DFT results

Formula  Symmetry  Method  DOS within ~0.4 eV of E_F [states/eV per atom]
4Hb-TaS2  P63/mmc  r2SCAN+D3(BJ)  0.504